r²SCAN on HSE06 geometries run on α-Al2O3 (R-3c), Zr on Al's site, charge -1, spin 1, about C3 symmetry, nucleus: Al with 6 O at 1.81 to 1.99 Å, 3.63 Å from the atom with the most spin, mean of 3 alike (remark: the isotropic part lacks core polarization) finished: ²⁷Al isotropic hyperfine coupling constant = 12.2 MHz, b(²⁷Al) = (A∥ − A_iso)/2 = 0.61 MHz
r2SCAN run on Si dangling bond (backed by two N and one O) with added F near the interface of Si4O5N2 on Si(001), depth in a-Si4O5N2 = 1.9 Å, relative to interface 1 (remark: one site in one model; the site was built around H, so may be tight; a lower structure may be missing; not checked against measurements) finished: binding energy (positive if bound) relative to interstitial F 4.7 Å into the amorphous Si4O5N2 (Fermi level at the VBM of Si) = 2.63 eV, binding energy (positive if bound) relative to interstitial F 4.7 Å into the amorphous Si4O5N2 (Fermi level at mid-gap of Si) = 2.63 eV, binding energy (positive if bound) relative to interstitial F 4.7 Å into the amorphous Si4O5N2 (Fermi level at the CBM of Si) = 2.56 eV
B2GP-PLYP-D3(BJ)//ωB97X-D3(BJ) run on gas-phase dissociative electron attachment e⁻ + Hf(OMe)3(SMe) → Hf(OMe)2(SMe) + OCH3⁻ (remark: not checked against measurements) finished: thermochemical onset at 0 K = 3.79 eV
B3LYP-D4/C-PCM run on first transition state in the aqueous oxidation of the In-As bond of InCl2(H2O)-AsH2 (a cluster model of InAs) by H2O2, 3 further explicit waters, etchant at 1 mol/L, multistep oxidation; at this point: As-O forms, O-O breaks and 3 H transfers finished: In–As_LG distance (LG: leaving group) = 2.592 Å, magnitude of the unstable-mode frequency = 542 cm⁻¹
ωB97M-V//ωB97X-D3(BJ) run on gaseous B2Cl4, name: diboron tetrachloride finished: Cl 3p AO contribution to the ionized MO (vertical ionization) = 72 %, B 2p AO contribution to the ionized MO (vertical ionization) = 17 %, B 2s AO contribution to the ionized MO (vertical ionization) = 7 %, vacated-MO fraction outside the free atoms' occupied AO shells (vertical ionization) = 4 %, RMS radius of the vertically ionized orbital = 2.2 Å
B2GP-PLYP-D3(BJ)//ωB97X-D3(BJ) run on gaseous VOCl2, name: dichlorooxovanadium (remark: not checked against measurements) finished: vertical ionization energy = 9.39 eV, first adiabatic ionization energy = 9.22 eV, vertical electron affinity EA_v = 2.19 eV, adiabatic electron affinity EA_ad = 2.57 eV
ωB97X-D3(BJ) run on gas-phase formation of Al(SiH3)F2 and HF from AlF3 and SiH4 by silylation finished: ΔrS(298 K, 1 bar) = 24.7 J/(mol K), ZPE contribution to the enthalpy of reaction = 0.2 kJ mol⁻¹
r2SCAN run on diamond (C), palladium interstitial finished: Q_Bader(Pd), q = 0 = 0.59 e, Q_Bader(Pd), q = -1 = 0.57 e
rev-vdW-DF2//r²SCAN+rVV10 run on hydroxylated β-Ga2O3(010), with 5.8 terminal OH and 5.8 bridging OH per nm², reaction O-GaEt2* + H2O → O-GaEt(OH)* + C2H6 (co-reactant's ligand exchange; following O-H* + GaEt3 → O-GaEt2* + C2H6; the grafted Ga is bonded to one O and one OH of the surface), 1.37 nm² cell (remark: not checked against measurements) finished: pre-reaction adsorption energy, negative when bound = -0.72 eV, E(separated products) − E(separated reactants) = -1.07 eV, ΔE_rxn from the separated reactants to the separated products, at the most favourable site found = -1.62 eV, reaction energy excluding product desorption (separated reactants to adsorbed products) = -1.22 eV, energy required to desorb the gaseous product = 0.15 eV
r²SCAN+rVV10 run on wurtzite AlN with Zn on 16.7% of the cation sites and Zr on 16.7% of the cation sites, (0001) film at -2% biaxial strain, one quasi-random Al32Zn8Zr8N48 cell (remark: this method missed its lab check) finished: kt2 (electromechanical coupling) = 6.5 %
r²SCAN-D4//ωB97X-D3(BJ) run on gaseous CrOBr3, name: tribromooxochromium (remark: not checked against measurements) finished: vertical electron affinity EA_v = 3.45 eV, adiabatic electron affinity EA_ad = 3.89 eV
r²SCAN+rVV10 run on bare W(110), (dimethylamino)dimethyl(octyl)silane adsorbed, 1.48 nm² cell (remark: crowded by its periodic images) finished: closest N···W contact, N of the molecule to W of the surface = 2.42 Å, maximum adsorption-induced Si–N bond stretching in the molecule = 6 %, Bader charge of the adsorbate = -0.20 e
optB88-vdW//rev-vdW-DF2 run on the reaction Ti(NH2)Br3* → Ti(NH2)Br2* + Br* on N/Ti-terminated TiN(100) (remark: this method puts whole depositions too far uphill) finished: reaction energy at infinite separation of the adsorbed species = 0.86 eV
r²SCAN+rVV10 run on F-covered monoclinic ZrO2(-111), 18.0 F atoms/nm², etch step *ZrF5 + *O + HF(g) + H2O(g) → *ZrF5-F + *O-H + H2O(g) (HF splitting its H-F bond over ZrF5 and O, with H2O as the proton's relay), 1.33 nm² surface cell (remark: not checked against measurements; the surface is metastable, as it has a lower form) finished: pre-reaction coadsorption energy of both molecules, negative when bound = -1.78 eV
PBEsol run on hydroxylated α-cristobalite SiO2(101) (single silanols, 4.9 OH/nm²), band of the symmetric Si-O stretch of O bonded to C and Si (mixed with the motion of the slab's own bonds; the lower in wavenumber of 2 such; one mode per cell) at the reacting site after the step O-H* + SiPh(OMe)3 → O-SiPh(OMe)2* + MeOH, cell area 1.6 nm² (remark: not checked against measurements; the product may have lower forms; less sure, as it couples to atoms that were held; rough, from few k-points) finished: infrared intensity per cell, sum of the two in-plane polarizations = 93 km/mol
HISS + one-dimensional multiphonon theory with HSE06 coupling run on β-Si3N4 (P63/m, hexagonal), iridium interstitial, net spin moment: 1 μB for charge -2, 0 μB for charge -3, metastable defect configuration for charge -3 (remark: one charge is never the lowest (negative U); the repulsion is overstated; such values missed their lab check badly, and real capture can be far faster) finished: electron trapping cross-section at 300 K, direct multiphonon mechanism, trap charge -2 before capture = 2.9e-22 cm²
RPBE//rev-vdW-DF2 run on SiICH2CHCH2 adsorbed on Ni/Si-terminated NiSi(111) (remark: the same calculation in rev-vdW-DF2 missed its lab check; the surface itself rearranges) finished: energy of formation from CH4(g), SiH4(g), HI(g) and H2(g) = 1.54 eV
RPBE on r²SCAN geometries run on cubic RuAl (Pm-3m, cubic), vacancy-mediated tin diffusion, Ru-substitutional, in a pair with V_Ru, rich limits at Δμi = 0 or zero vacancy formation energy, whichever is reached first, without other compounds (remark: the same calculation in r2SCAN missed its lab check; may not be converged with the cell's size; an upper bound; diffusion in real samples may be far faster) finished: activation energy of diffusion with equilibrium vacancies, Ru-rich = 3.66 eV, activation energy of diffusion with equilibrium vacancies, Al-rich = 2.40 eV
r²SCAN-D4//ωB97X-D3(BJ) run on gaseous SiMe(OSiH3), name: methyl(siloxo)silicon (remark: not checked against measurements) finished: vertical ionization energy = 8.18 eV, first adiabatic ionization energy = 7.66 eV, vertical electron affinity EA_v = 0.36 eV, adiabatic electron affinity EA_ad = 0.60 eV, anion vertical detachment energy = 0.84 eV
rev-vdW-DF2 run on adlayer of EtCp on Ni-terminated δ-Ni2Si(100) (axes b < a < c), surface cell area 1.57 nm² finished: work function Φ at 0.6 nm⁻² = 4.46 eV, mean atoms-in-molecules (Bader) net charge per adsorbate at 0.6 per square nanometre = -0.21 e, work function Φ at 1.3 nm⁻² = 4.13 eV, mean atoms-in-molecules (Bader) net charge per adsorbate at 1.3 per square nanometre = -0.26 e, work function Φ at 1.9 nm⁻² = 3.83 eV, mean atoms-in-molecules (Bader) net charge per adsorbate at 1.9 per square nanometre = -0.30 e
rev-vdW-DF2 run on Pt_6 cluster on 1L-MoS2, most stable configuration found, no reaction with the surface (remark: the same calculation in r2SCAN+rVV10 missed its lab check; the program warned about an electronic state) finished: per-atom atomization energy of the supported cluster, to free atoms and the bare surface = 4.11 eV
LAK on r²SCAN geometries run on non-crystalline In–Ga–Zn oxide with [In]:[Ga]:[Zn] = 2:2:1, nearest metal to an H on metal at interstitial H (charge -1) (remark: such values missed their lab check, which had only other elements; a learned potential made the glass; some sites aren't minima in HSE06; some sites include a lasting rearrangement of the glass; most sites probably have a lower form) finished: absolute value of C_Q(¹¹⁵In), averaged over 15 In-occupied sites = 230 MHz, minimum magnitude of the ¹¹⁵In quadrupolar coupling constant C_Q over 15 In sites = 66 MHz, unsigned quadrupolar coupling C_Q of the ¹¹⁵In nucleus, greatest value among 15 sites where the species is In = 539 MHz, variability (1 SD) in the magnitude of the ¹¹⁵In QCC (C_Q) across 15 In-occupied sites = 131 MHz, size of the quadrupole coupling C_Q of ¹¹⁵In (mean over the 5 sites where it's bonded to 4 O and 1 H) = 251 MHz, size of the quadrupole coupling C_Q of ¹¹⁵In (mean over the 8 sites where it's bonded to 5 O and 1 H) = 196 MHz
LAK on r²SCAN geometries run on non-crystalline In–Ga–Zn oxide with [In]:[Ga]:[Zn] = 10:1:1, O atom (bonded to 4 In; 3.20 Å from the defect) at an O vacancy holding one H (charge +1; as H on metal; the missing O was bonded to 4 In; nearest metals In at 2.2 Å, In at 2.2 Å, In at 2.3 Å, In at 2.3 Å and In at 3.4 Å) (remark: such values missed their lab check; a learned potential made the glass) finished: ¹⁷O quadrupole coupling constant (C_Q) = 1.74 MHz
PBEsol + Landauer transport run on Si substituting for Co at the asymmetric 61.9° grain boundary (1 -5 5)/(-7 -1 1) (Σ17) in fluorite CoSi2, lowest arrangement found, 7.93 antisite atoms per nm² (remark: the same calculation in r2SCAN missed its lab check on pure metals' clean boundaries; includes any change in the boundary's own structure; a lower structure may exist; may depend on the cell's size; may not be converged) finished: increase in resistance-area product over the clean boundary = -0.2 fΩ m²
HSE06 + Boltzmann transport with a constant mean free path run on tetragonal Zr2Zn (I4/mmm, tetragonal), r2SCAN-optimized geometry (remark: not checked against measurements; the lattice has imaginary phonons at 295 K in one or more functionals) finished: [ρ(B) − ρ(0)]/ρ(0) (orbital, B ⊥ J, mean of three axes, Bλ = 100 T nm) = 0.81 %, [ρ(B) − ρ(0)]/ρ(0) (orbital, B ⊥ J, mean of three axes, Bλ = 1000 T nm) = 32 %, three-axis-averaged longitudinal orbital magnetoresistance at Bλ = 100 T·nm = 0.42 %, three-axis-averaged longitudinal orbital magnetoresistance at Bλ = 1000 T·nm = 19 %
RPBE//r²SCAN+rVV10 run on clean (110) surface of Mo, reaction OMe* + H* → MeOH (ligand's removal by adsorbed hydrogen; following MeOH → OMe* + H*), 1.12 nm² surface cell (remark: not checked against measurements) finished: activation energy = 1.69 eV, reverse activation energy from the adsorbed products = 0.28 eV, overall energy barrier including desorption (largest rise from any state to a later one) = 1.69 eV
r2SCAN run on low-density amorphous InGaZnO4 (4.75 g/cm³), O atom (bonded to 2 In and 1 Zn; 2.52 Å from the defect) at an O vacancy holding two H (charge 0; as two H on metals; the missing O was bonded to 2 In and 1 Ga; nearest metals Ga at 1.7 Å, In at 2.0 Å, In at 2.4 Å, Ga at 3.3 Å and Zn at 3.8 Å) (remark: not checked against measurements; a learned potential made the glass; with the core hole its sign may differ) finished: initial-state O 1s core-level binding energy shift relative to the O average in the defect-free film = 0.13 eV, initial-state oxygen 1s core-electron binding energy minus that of the same atom without the defect = -0.20 eV
LDA run on Yb-doped polar orthorhombic HfO2 (Pca2₁) with Yb on 12.5% of cation sites and charge-compensating vacancies on 3.12% of O sites, unstressed, one Hf28Yb4O62 SQS, uniform polarization inversion, SA-type oxygen displacement across the cation planes, Pbcm structure on the path (remark: not checked against measurements) finished: switching barrier Eb = 178.8 meV per formula unit, energy of the switched state relative to the initial state, with the dopant sites unchanged = 16.5 meV per formula unit, spontaneous polarization Ps (half the switched charge along c) = 70.8 μC/cm²
r²SCAN+rVV10 run on wurtzite AlN with Lu on 16.7% of the cation sites, (0001) film at +2% biaxial strain, one quasi-random Al40Lu8N48 cell (remark: this method missed its lab check) finished: kt2 (electromechanical coupling) = 17.6 %
PBE0-D3(BJ)//ωB97M-V run on the gas-phase reaction PH2(CF3) → PH + CHF3 (remark: not checked against measurements; the products need a change of spin) finished: one-step enthalpic barrier at 298 K = 298.3 kJ mol⁻¹
LC-ωPBE-D3(BJ)/SMD//B3LYP-D4 with no outer waters run on aqueous conversion of [VO2(H2O)4]⁺ (distorted octahedral, singlet) to [VO2(H2O)3]⁺ (trigonal bipyramidal, singlet), equation balanced using liquid H2O (remark: not checked against measurements) finished: ΔG°(25 °C) = -2.3 kJ mol⁻¹
r²SCAN+rVV10//PBE0-D3(BJ) run on gas-phase reaction NH2CH2CH2NH2 → 2 CH2NH2 (remark: not checked against measurements) finished: enthalpy change for the reaction at 298 K = 280.5 kJ mol⁻¹